First-principles data

a Zn-site vacancy defect within a 180° ferroelectric domain wall lying in the (21-30) plane of wurtzite ZnO (IDB* inversion domain boundary, kinks every 2½ unit cells, wall step by motion of these kinks, defect charge -2, 1 defect per 89 Å² of wall) was studied in r2SCAN on r2SCAN+rVV10 geometries (remark: not checked against measurements), where its pristine-wall migration barrier for the same area of wall equals 0.486 eV.
Within RPBE//rev-vdW-DF2, cyclo[CCCHCH(O)CHCH]* + O* → cyclo[CCCCHCH(O)CH]* + OH* on Mo(110) is found to have an activation barrier from reactants adsorbed at infinite separation of 2.23 eV.
Within r2SCAN+rVV10//rev-vdW-DF2, surface decomposition of SiCl2I2* to SiCl2I* + I* on the Si termination of CoSi2(111) (remark: not checked against measurements) is found to have a reaction energy with each species adsorbed separately of -1.61 eV.
zinc blende AlN with Ge on 6.25% of the cation sites and compensating vacancies on 2.08% of the cation sites (stress-free, one quasi-random Al44Ge3N48 cell) was studied in LDA (remark: not checked against measurements), where its total energy difference with respect to the wurtzite phase equals 46.6 meV per formula unit.